Task: estimate the RPBE//r²SCAN+rVV10 result for the reaction AsH2C(CH3)3(g) → AsHC(CH3)3* + H* (dissociative adsorption) at neighbouring atoms of two dimers in one row (bare Si and bare Si) on otherwise H-covered Si(001)-2×1 (2.36 nm² cell) (remark: not checked against measurements).
Answer: ΔE_ads before reaction (negative if bound) -0.43 eV and product energy referenced to the separated reactants -2.03 eV

Task: estimate the HSE06-D3(BJ)//r²SCAN+rVV10 with a CCSD(T) cluster correction result for the etch step (*O)3SiBr + H2O(g) → (*O)3Si(OH) + HBr(g) (H2O replacing Br) on α-cristobalite SiO2(101) slab terminated by 4.9 single Si–OH groups per nm² of surface (cell area 1.63 nm²) (remark: not checked against measurements).
Answer: energy of adsorption before reaction (negative = favourable) -0.60 eV, ΔE (separated reactants → separated products) -0.23 eV, ΔE (separated reactants → adsorbed products) -0.55 eV and E_des of the gaseous product 0.32 eV